FeRuO4 (#14)
functional: r2SCAN+U shifted to the HSE06 gap
calculated offset of the absorption onset above the band gap: 0.17 eV
direct absorption edge (α = 10 μm⁻¹): 1.79 eV
589 nm absorption coefficient due to k-conserving transitions: 27 per μm
ideal PCE at 0.5 μm absorber thickness (direct transitions only): 27.1 %

Sr2AuZnN (#11)
functional: r²SCAN
G-modulus: 19.4 GPa
elastic modulus (E): 51.7 GPa
Poisson's coefficient ν: 0.33
density: 6.42 g/cc
bulk modulus under hydrostatic loading: 50.1 GPa
universal anisotropy index (5G_V/G_R + K_V/K_R − 6): 0.45

SrCu4As2 (#166)
functional: r²SCAN
absorption cross section per particle volume (C_abs/V) for a small sphere immersed in water, 400 to 700 nm: 15 μm²/μm³
absorption cross section per particle volume (C_abs/V) for a small sphere immersed in water, 700 to 1350 nm: 2.8 μm²/μm³

FrK2Au3Bi2 (#166)
functional: r2SCAN+rVV10
ΔE_f: -0.4 eV/atom

NaBiW2O8 (I-4)
functional: r2SCAN shifted to the HSE06 gap+SOC
zero-frequency electronic refractive index: 2.18
ε_inf: 4.73
index of refraction n for 589 nm light: 2.25
birefringence Δn at long wavelengths: 0.071
Δn at 589 nm: 0.087
Abbe number: 21

CuP4Se4I (#64)
functional: r2SCAN+rVV10
average atomic basin volume of copper from Bader analysis: 14.6 Å³
average atomic basin volume of phosphorus from Bader analysis: 19.7 Å³
average atomic basin volume of selenium from Bader analysis: 32.8 Å³
average atomic basin volume of iodine from Bader analysis: 44.5 Å³

Hf2ZrPd4Si4 (Immm)
functional: r²SCAN
nearest-neighbour Pd–Si distance: 2.39 Å
nearest-neighbour Zr–Si distance: 2.80 Å
nearest-neighbour Hf–Si distance: 2.83 Å

MgZr2In5 (#55)
functional: r²SCAN
unscreened intraband plasma energy: 4.46 eV
minimum principal-axis bare plasma energy ħω_p,min: 4.16 eV
lowest plasmon energy: 13.04 eV
absorptance averaged over the solar spectrum in the opaque limit: 42 %
visible light transmittance of a 10 nm film: 17 %
width of the hyperbolic region: 0.00 eV

Fe2Pt9Ag (P4/mmm)
functional: r²SCAN
average atomic basin volume of iron from Bader analysis: 9.4 Å³
average atomic basin volume of platinum from Bader analysis: 16.4 Å³
average atomic basin volume of silver from Bader analysis: 13.5 Å³

Fe7InN2 (#225)
functional: r²SCAN
nearest-neighbour Fe–N distance: 1.92 Å
shortest Fe–Fe bond length: 2.72 Å
nearest-neighbour Fe–In distance: 2.72 Å

Ba2Ag5Al5 (#47)
functional: r²SCAN
real part of the dielectric constant at a wavelength of 633 nm: -5.8
imaginary relative permittivity (2nk) at 633 nm: 20

C9H9Cl3 (#2)
functional: r2SCAN+rVV10
ΔE_f: -0.2 eV/atom

Ta3V2Ge3 (#193)
functional: r²SCAN
ΔE_f: -0.4 eV/atom

Sr3Bi9Ta7SiO36 (#1)
functional: r²SCAN
average atomic basin volume of strontium from Bader analysis: 14.9 Å³
average atomic basin volume of bismuth from Bader analysis: 18.9 Å³
average atomic basin volume of tantalum from Bader analysis: 9.1 Å³
average atomic basin volume of silicon from Bader analysis: 2.8 Å³
average atomic basin volume of oxygen from Bader analysis: 13.2 Å³

Sr2ZnGa7 (#115)
functional: r²SCAN
bulk modulus K: 58 GPa

Li5Ni4MnO10 (P-1)
functional: r2SCAN+U
average atomic basin volume of lithium from Bader analysis: 2.9 Å³
average atomic basin volume of nickel from Bader analysis: 7.6 Å³
average atomic basin volume of manganese from Bader analysis: 6.6 Å³
average atomic basin volume of oxygen from Bader analysis: 11.8 Å³